{"compound": "Zn ZIF with H at position 2 and Br at 4 and 5", "method": "r2SCAN-D4", "LCD [Å]": 8.61}